Task: estimate the DFT (r2SCAN) result for an O atom (bonded to 3 Ga; 3.93 Å from the defect) at an O vacancy holding one H (charge -1; as H on metal; the missing O was bonded to 1 Ga and 2 Zn; nearest metals Zn at 1.2 Å, Zn at 1.8 Å, Ga at 1.9 Å, Zn at 3.3 Å and Ga at 3.8 Å) in reduced-density amorphous InGaZnO4 (ρ = 5.53 g cm⁻³) (remark: such values missed their lab check; a learned potential made the glass; it may ionize in a larger cell; metals trap two of the electrons, and in HSE06 such forms are almost never as stable as charge +1).
Answer: ¹⁷O NMR quadrupolar coupling parameter C_Q 4.09 MHz and η (EFG) 0.66

Task: estimate the RPBE on r2SCAN geometries result for K migration by the vacancy mechanism in Re [P63/mmc] (on Re's site, paired with a vacancy of Re) (remark: not checked against measurements; may not be converged with the cell's size).
Answer: Eb(solute–vacancy), with Eb > 0 for attraction 1.90 eV

Q: What does LAK with a full core hole on r2SCAN geometries give for an O atom (neighbours In at 2.07 Å (which has 5 O), In at 2.08 Å (5 O), In at 2.22 Å (6 O)) in amorphous In2O3 (defect-free, melt-quenched sample 7, broadened by 1 eV, energy scale aligned to the experimental peak of ZnO) (remark: not checked against measurements; a learned potential made the glass)?
A: The peak absorption cross section at the oxygen K edge (1st peak out of 2) is 0.86 Mb and the X-ray absorption cross-section σ at the 2nd of 2 O K-edge peaks is 0.88 Mb.

Q: What does hybrid DFT (HSE06) give for Sb_Al in rhombohedral lanthanum aluminate (spin magnetic moments of 0 and 1 μB in charge states +2 and +1, respectively) (remark: one charge is never the lowest (negative U); such energies were too low in their lab check)?
A: The vertical optical ionization energy, electron to the conduction band, initial charge state +1 is 2.20 eV and the vertical emission energy for radiative capture of a hole by the defect in charge state +1 is 3.27 eV.

Q: What does TASK give for B on Si's site with added H near the interface of SiO2 on Si(001) (model 2) (8.0 Å into the Si from interface 1) (remark: one site in one model; shallow levels aren't counted)?
A: The charge state stable for all Fermi levels in the Si band gap is 0.00 e.

Q: What does r2SCAN on HSE06 geometries give for Al on Hf's site next to F on O's site in HfZrO4 [Pc] (polar orthorhombic phase, Hf and Zr in alternate (001) planes, charge -1, spin 1/2, on the O site with 2 Hf and 1 Zr at a mean 2.11 Å, about C1 symmetry, nucleus: Zr with 7 O at 2.07 to 2.26 Å, 3.52 Å from the atom with the most spin) (remark: hardly checked against measurements for such a metal; the orbital term is left out, and may be large; the isotropic part lacks core polarization; in a test radical the isotropic part was over 25% off the all-electron value)?
A: The anisotropic component (A∥ − A_iso)/2 of the ⁹¹Zr hyperfine tensor is 1.36 MHz.

Q: What does DFT (r2SCAN) give for a nearest-neighbor As_Si–Cl_C pair in 4H-silicon carbide [P6_3mc] (energetically preferred configuration in each charge state) (remark: not checked against measurements)?
A: The V_rel (q = +2, EF = VBM) is 15.4 Å3, the Ω_rel for q = +2 with EF at the conduction-band minimum is 16.1 Å3, the dE_f/dε_∥ ((001) biaxial strain, tension positive, charge state +2, EF = E_VBM) is -476 meV/%, the dE_f/dε for uniaxial stress ∥ [100] (ε > 0 in tension, q = +2, EF = E_VBM, min. over orientations) is -200 meV/% and the strain coefficient of the formation energy (tension positive) for uniaxial loading along [100] with free lateral relaxation, most positive over orientations, charge +2, Fermi level at EV is -172 meV/%.

Task: estimate the detailed balance with unit sticking on r2SCAN+rVV10//rev-vdW-DF2 result for Al(CH3)F2 adsorbed on the Al/Ru-terminated RuAl(110) surface (remark: the same calculation in rev-vdW-DF2 missed its lab check on binding energies; the slab's lower magnetic state isn't used).
Answer: log10 of the desorption rate constant in s⁻¹ at 200 °C -3.1, log10 of the desorption rate constant in s⁻¹ at 300 °C 0.5 and log10 of the desorption rate constant in s⁻¹ at 400 °C 3.0

Q: What does r2SCAN on r2SCAN+rVV10 geometries give for a C atom (bonded to 2 C and O, and to Al of the surface) of intact adsorbed hexafluoroacetylacetone (enol) on bare Al(111) slab (surface coverage 0.91 nm⁻²)?
A: The Bader charge on C in the ground state is -0.03 e, the Bader charge on C in the core-hole state, including the charge of the hole is -0.74 e and the extra electrons in the adsorbate's Bader volumes with the core hole relative to the ground state (overestimate of charge transfer) is 0.52.

Task: estimate the DFT (r2SCAN) result for an In atom (bonded to 5 O; 3.47 Å from the defect) at interstitial H (charge -1; as H on metal; nearest metals In at 1.8 Å, Ga at 2.5 Å, Zn at 2.7 Å, In at 3.0 Å and Ga at 3.1 Å) in amorphous indium gallium zinc oxide with an atomic ratio of In:Ga:Zn = 3:2:1 (remark: not checked against measurements; a learned potential made the glass; usually not the lowest form at this charge; without the cell's charged background, about 0.2 eV higher per unit of positive charge; with the core hole its sign may differ).
Answer: initial-state chemical shift of the In 1s binding energy from its mean in the defect-free film -0.39 eV and change in the atom's initial-state In 1s binding energy on introducing the defect 0.04 eV

Task: estimate the HISS result for a C dangling bond (backed by three Si, a C adatom over a second-layer C) with added Cl near the interface of SiO2 on the polar faces of 4H-SiC (in a-SiO2 0.4 Å from interface 1, the Si-face 4H-SiC(0001)/a-SiO2 interface) (remark: one site in one model; the site was built around H, so may be tight; a lower structure may be missing; the passivant also bonds to other atoms; the defect moves or rebonds away from this site; not checked against measurements).
Answer: BE vs. free Cl atom (EF at 4H-SiC VB edge, positive = bound) 2.53 eV

Task: estimate the DFT (r2SCAN) result for zirconium trialuminide [I4/mmm] (D0₂₃ type, tensile loading in the [001] direction under uniaxial stress) (remark: past the first instability in r2SCAN).
Answer: lowest normal-mode frequency of a small supercell at tensile strain ε = 15% (centre-of-mass translations omitted, negative for an unstable mode) -0.75 THz